Computed values

We ran r2SCAN + SOC on conduction-band electrons in hexagonal KHgSb in P63/mmc (remark: The undoped crystal's own electrons and holes change the coefficient by 10 μV/K or more up to 10¹⁸ per cm³ at 300 K, up to 10¹⁹ at 600 K and up to 10¹⁹ at 900 K, and the second set's often at heavier doping and lower temperature too. Those values hang on the gap, and on giving electrons and holes the same relaxation time. r2SCAN usually makes a gap too narrow. HSE06 gives these bands a gap of 0.29 eV) and found that its Seebeck coefficient α for a doping density of 1e+18/cm³ at 900 K is -105 μV K⁻¹, its Seebeck coefficient α for a doping density of 1e+19/cm³ at 900 K is -128 μV K⁻¹ and its Seebeck coefficient α for a doping density of 1e+20/cm³ at 900 K is -115 μV K⁻¹.
We ran r²SCAN on tetragonal Cu8Si in I4/mmm and found that its phonon energy at which the cumulative resistivity at 77 K reaches 50% of its total is 15 meV.
When orthorhombic CaAl4O7 in Pmn21 is calculated with r²SCAN (remark: signs depend on the cell's orientation), the bare electronic contribution to r33 is 0.69 pm/V, the bare electronic contribution to r51 is -0.04 pm/V, the bare electronic contribution to r23 is -0.11 pm/V, the bare electronic contribution to r13 is -0.04 pm/V and the bare electronic contribution to r42 is -0.11 pm/V.
We ran HSE06 + SOC on tetragonal Hg2CdZnS4 in I-42m and found that its intrinsic carrier concentration n_i at T = 900 K is 6.1e+15 per cm³.
We ran HSE06 on the Zr 3d5/2 core level of cubic ZrO2 in Fm-3m and found that its electron binding energy with the valence band edge E_v taken as zero is 178.66 eV.
We ran r²SCAN on monoclinic Gd2W4O15 in P21/c and found that its average on-site force constant of Gd is 210 N/m, its average on-site force constant of W is 1031 N/m and its average on-site force constant of O is 282 N/m.
We ran r2SCAN + SOC on conduction-band electrons in cubic CuSc5S8 in F-43m (remark: The undoped crystal's own electrons and holes change the coefficient by 10 μV/K or more up to 10¹⁸ per cm³ at 900 K, and the second set's often at heavier doping and lower temperature too. Those values hang on the gap, and on giving electrons and holes the same relaxation time. r2SCAN usually makes a gap too narrow. HSE06 gives these bands a gap of 2.09 eV) and found that its maximum PF/τ at 300 K is 13 ×10¹⁰ W/(m K² s), its maximum PF/τ at 600 K is 34 ×10¹⁰ W/(m K² s) and its maximum PF/τ at 900 K is 54 ×10¹⁰ W/(m K² s).
When conduction-band electrons in trigonal CaMg5Bi4 in P-3m1 is calculated with r2SCAN + SOC (remark: The undoped crystal's own electrons and holes change the coefficient by 10 μV/K or more up to 10¹⁹ per cm³ at 300 K, up to 10²⁰ at 600 K and up to 10²⁰ at 900 K, and the second set's often at heavier doping and lower temperature too. Those values hang on the gap, and on giving electrons and holes the same relaxation time. r2SCAN usually makes a gap too narrow. HSE06 gives these bands no gap), the Seebeck coefficient α for a doping density of 1e+18/cm³ at 900 K is -80 μV K⁻¹, the Seebeck coefficient α for a doping density of 1e+19/cm³ at 900 K is -92 μV K⁻¹, the Seebeck coefficient α for a doping density of 1e+20/cm³ at 900 K is -154 μV K⁻¹ and the Seebeck coefficient α for a doping density of 1e+21/cm³ at 900 K is -58 μV K⁻¹.
We ran r²SCAN on rhombohedral Zn2Ga2O5 in R3m (at 300 K) and found that its upper cut-off frequency enclosing 50% of the integrated spectral thermal conductivity κ(ω) is 80 cm⁻¹ and its upper cut-off frequency enclosing 90% of the integrated spectral thermal conductivity κ(ω) is 218 cm⁻¹.
When tetragonal W3Mo in I4/mmm is calculated with PBEsol + SOC, the phonon energy at which the cumulative resistivity at 77 K reaches 50% of its total is 20 meV.
When monoclinic SrPtGeO5 in C2/c is calculated with r2SCAN + SOC (remark: The undoped crystal's own electrons and holes change the coefficient by 10 μV/K or more up to 10¹⁹ per cm³ at 600 K and up to 10²⁰ at 900 K, and the second set's often at heavier doping and lower temperature too. Those values, of which some even have their sign reversed, hang on the gap, and on giving electrons and holes the same relaxation time. r2SCAN usually makes a gap too narrow. HSE06 gives these bands a gap of 1.90 eV), the intrinsic Seebeck coefficient along the direction of highest electrical conductivity at 600 K is 167 μV K⁻¹, the intrinsic Seebeck coefficient along the direction of highest electrical conductivity at 900 K is 286 μV K⁻¹, the Seebeck coefficient α without doping (second most conductive axis, T = 600 K) is -190 μV K⁻¹, the Seebeck coefficient α without doping (second most conductive axis, T = 900 K) is -268 μV K⁻¹, the thermoelectric power of the undoped crystal along its least conducting principal axis at 600 K is -553 μV K⁻¹ and the thermoelectric power of the undoped crystal along its least conducting principal axis at 900 K is -430 μV K⁻¹.
When Mo3Al8 in C2/m is calculated with r²SCAN, the square root of the a-axis mean-square displacement of Mo at 298 K is 0.052 Å, the RMS atomic displacement (Mo, b axis, 298 K) is 0.051 Å, the rms thermal displacement of Mo atoms parallel to c at 298 K is 0.052 Å, the square root of the a-axis mean-square displacement of Al at 298 K is 0.072 Å, the RMS atomic displacement (Al, b axis, 298 K) is 0.069 Å and the rms thermal displacement of Al atoms parallel to c at 298 K is 0.069 Å.
We ran r2SCAN+rVV10 and r2SCAN on hexagonal BiTeCl in P63mc (remark: signs depend on the cell's orientation) and found that its e15 coefficient is 0.15 C/m2, its e31 coefficient is 0.31 C/m2 and its e33 coefficient is 0.28 C/m2.
We ran r2SCAN+U on rhombohedral Cu2NiMn3O8 in R-3m and found that its average volume per atom is 10.2 Å³ per atom.
When tetragonal Ba2HfTiN4 in P4mm is calculated with r²SCAN, the rms thermal displacement of Ba atoms parallel to c at 298 K is 0.092 Å, the root mean square atomic displacement (Ba, ⊥ c, 298 K) is 0.089 Å, the rms thermal displacement of Hf atoms parallel to c at 298 K is 0.062 Å, the root mean square atomic displacement (Hf, ⊥ c, 298 K) is 0.059 Å, the rms thermal displacement of Ti atoms parallel to c at 298 K is 0.066 Å and the root mean square atomic displacement (Ti, ⊥ c, 298 K) is 0.064 Å.
When 3R-GaSe is calculated with r2SCAN+rVV10 and r2SCAN, the max. thickness-shear k² is 0.7 %, the thin-film piezo coefficient e31f (max.) is 0.19 C/m2 and the maximum piezoelectric energy-harvesting figure of merit (FOM) is 0.4 GPa.
When conduction-band electrons in orthorhombic BaYAuTeSe2 in Cmcm is calculated with r2SCAN + SOC (remark: The undoped crystal's own electrons and holes change the coefficient by 10 μV/K or more up to 10¹⁸ per cm³ at 900 K, and the second set's often at heavier doping and lower temperature too. Those values hang on the gap, and on giving electrons and holes the same relaxation time. r2SCAN usually makes a gap too narrow. HSE06 gives these bands a gap of 1.43 eV), the Seebeck coefficient α for a doping density of 1e+18/cm³ at 300 K is -530 μV K⁻¹, the Seebeck coefficient α for a doping density of 1e+19/cm³ at 300 K is -333 μV K⁻¹, the Seebeck coefficient α for a doping density of 1e+20/cm³ at 300 K is -150 μV K⁻¹ and the Seebeck coefficient α for a doping density of 1e+21/cm³ at 300 K is -33 μV K⁻¹.
We ran r2SCAN+U on rhombohedral Zn2CrV3O8 in R-3 and found that its Zn phonon band center is 189 cm⁻¹, its Cr phonon band center is 311 cm⁻¹, its V phonon band center is 294 cm⁻¹ and its O phonon band center is 474 cm⁻¹.
When BiBO3 in P2/c is calculated with r²SCAN (remark: has imaginary modes; without LO-TO splitting), the maximum zone-center phonon frequency (no LO-TO splitting) is 1270 cm⁻¹.
When electrons in Ag2S in Cmcm is calculated with HSE06 + SOC, the Seebeck coefficient α for a doping density of 1e+18/cm³ at 900 K is -578 μV K⁻¹, the Seebeck coefficient α for a doping density of 1e+19/cm³ at 900 K is -382 μV K⁻¹, the Seebeck coefficient α for a doping density of 1e+20/cm³ at 900 K is -206 μV K⁻¹ and the Seebeck coefficient α for a doping density of 1e+21/cm³ at 900 K is -103 μV K⁻¹.
We ran HSE06 + SOC on holes in orthorhombic SiTe in Cmc21 and found that its Seebeck coefficient α for a doping density of 1e+18/cm³ at 900 K is 336 μV K⁻¹, its Seebeck coefficient α for a doping density of 1e+19/cm³ at 900 K is 525 μV K⁻¹, its Seebeck coefficient α for a doping density of 1e+20/cm³ at 900 K is 336 μV K⁻¹ and its Seebeck coefficient α for a doping density of 1e+21/cm³ at 900 K is 150 μV K⁻¹.
We ran r2SCAN + SOC on conduction-band electrons in orthorhombic Sr4MgSi2N6 in Fddd and found that its Seebeck coefficient α for a doping density of 1e+18/cm³ at 300 K is -369 μV K⁻¹, its Seebeck coefficient α for a doping density of 1e+19/cm³ at 300 K is -182 μV K⁻¹, its Seebeck coefficient α for a doping density of 1e+20/cm³ at 300 K is -56 μV K⁻¹ and its Seebeck coefficient α for a doping density of 1e+21/cm³ at 300 K is -41 μV K⁻¹.
We ran r²SCAN on half-Heusler TiPtGe in F-43m (at 600 K) and found that its median mean free path of heat-carrying phonons is 76 nm, its v_median of heat-carrying phonons is 2.5 km/s and its τ_median of heat-conducting phonons is 20 ps.
When hexagonal BaLa4Si3O13 in P63 is calculated with r²SCAN (remark: signs depend on the cell's orientation), the second-order NLO tensor element d33 is -0.21 pm/V and the second-order NLO tensor element d31 is 0.06 pm/V.